crystal  symmetry  functional  result
ScPt6In  P4/mmm, tetragonal  PBEsol  energy of formation -0.74 eV/atom
TaGaSeCl4  C2, monoclinic  rVV10  calculated smallest direct gap 1.923 eV